DFT results

Calculations on BaNi3Ga2 [#191] with DFT-PBEsol yield a minimum optical phonon frequency ω_min at the Γ point (imaginary modes negative) of 18.34 1/cm, a ρ_ph(300 K) in the ab plane of 41.84 uOhm cm, a ρ_ph(300 K) along c of 8.402 uOhm cm, an electron-phonon interaction constant lambda of 0.268 and an electron mean free path (EMFP) at 300 K of 9.498 nm.
Calculations on Ga4Al2N5Sb [P3m1] with DFT (r2SCAN) yield a V/N of 13.8 Å^3/atom.